Crystal  Symmetry  System  Functional  Remark  Result
Lu$_2$ZnO$_4$  C2/m, No. 12  $\mathrm{Al_{Zn}}$, 1 in 4  DFT-PBEsol  -  net magnetic moment of the simulation cell (spin only) 0.945 μ_B; maximum site-projected spin moment 0.071 μ_B
Ti$_2$PtPdGa$_2$  P$\bar{6}$m2, No. 187  $\mathrm{Ge_{Ga}}$ (next to 3 Pd, 2 Pt and 6 Ti), 1 in 12  r²SCAN+SOC  -  density of states within about 0.4 eV of the Fermi energy 0.647 states/eV per atom
Y$_3$Sn$_4$  Cmcm, No. 63  -  DFT-r2SCAN  -  ρ 6.415 g/cm³; mean nearest-neighbour distance 3.051 Å; lattice parameter along the a axis 4.328 Å; unit-cell parameter b 11.45 Å; unit cell dimension c 15.49 Å; average nearest-neighbor distance around Sn (CN = 8) 3.154 Å
AgIn$_2$Te$_3$I  P1, No. 1  neutral $\mathrm{Te_{I}}$, 28-atom cell  DFT-PBEsol  doubtful  net magnetic moment of the simulation cell (spin only) 0.482 μ_B; maximum site-projected spin moment 0.134 μ_B